Simulation summary

| Formula | Case | Functional | Remark | Result |
|---|---|---|---|---|
| monoclinic hafnium dioxide | sulfur–silicon defect pair (SO–SiHf), charge +1, spin 1/2, on the O site with 4 Hf at a mean 2.20 Å, about C1 symmetry, nucleus: O with 1 Si at 1.76 Å and 2 Hf at 2.12 to 2.19 Å, 2.62 Å from the atom with the most spin | hybrid DFT (HSE06) | this charge is never the stable one | ¹⁷O A$_{iso}$ -4.23 MHz; ¹⁷O anisotropic HFCC A$_{aniso}$ (A∥ = A$_{iso}$ + 2A_aniso) -2.46 MHz; ¹⁷O quadrupole coupling constant -3.74 MHz; quadrupolar asymmetry parameter η$_Q$ 0.28; Voronoi atomic spin population ρ 0.014 electrons; s-orbital spin population in the atom's PAW sphere 0.001 electrons |
| theta-aluminium oxide | silicon substitutional on aluminum (SiAl), charge 0, spin 1/2, on the Al site with 4 O at a mean 1.77 Å, about C1 symmetry, nucleus: O with 1 Si at 1.69 Å and 2 Al at 1.88 to 1.92 Å, 1.69 Å from the atom with the most spin | r2SCAN on HSE06 geometries | this charge is never the stable one; in a test radical the isotropic part was over 25% off the all-electron value | ¹⁷O A$_{iso}$ -120 MHz; ¹⁷O anisotropic HFCC A$_{aniso}$ (A∥ = A$_{iso}$ + 2A_aniso) -9.47 MHz |
| monoclinic zirconium oxide | carbon–titanium defect pair (CO–TiZr), charge -1, spin 1/2, on the O site with 4 Zr at a mean 2.21 Å, about C1 symmetry, nucleus: O with 3 Zr at 2.12 to 2.21 Å and 1 Ti at 2.32 Å, 2.57 Å from the atom with the most spin | hybrid DFT (HSE06) | this charge is never the stable one | ¹⁷O A$_{iso}$ -23.1 MHz; ¹⁷O anisotropic HFCC A$_{aniso}$ (A∥ = A$_{iso}$ + 2A_aniso) -9.54 MHz; ¹⁷O quadrupole coupling constant -1.24 MHz; quadrupolar asymmetry parameter η$_Q$ 0.35; Voronoi atomic spin population ρ 0.059 electrons; s-orbital spin population in the atom's PAW sphere 0.003 electrons |